Calculated properties

* amorphous InGaZnO4 of low density (4.75 g/cm³), hydroxyl's O at interstitial H (charge -1; with two electrons trapped on metals): LAK ΔSCF on r²SCAN geometries (remark: a learned potential made the glass; without the cell's charged background, about 0.2 eV higher per unit of positive charge; some sites may ionize in a larger cell; some sites include a lasting rearrangement of the glass; most sites are probably less stable than at charge +1) mean O 1s binding energy of 32 sites minus that of all O atoms in the defect-free film 1.20 eV, O 1s core-level shift (CLS) from the mean O 1s BE of the defect-free film, minimum across 32 sites 0.03 eV, shift in O 1s core-electron binding energy (ΔCEBE) from the O average of the film without defects, maximum of 32 sites 2.19 eV, site-averaged oxygen 1s core-electron binding energy shift (ΔCEBE) for the 4 sites bonded to 2 indium and 1 zinc atoms, relative to the oxygen mean in the defect-free film 1.40 eV, site-averaged oxygen 1s core-electron binding energy shift (ΔCEBE) for the 6 sites bonded to 1 indium and 1 gallium atoms, relative to the oxygen mean in the defect-free film 0.94 eV, mean O 1s binding energy of the 5 sites bound to 1 In, 1 Ga and 1 Zn minus that of all O atoms in the defect-free film 1.57 eV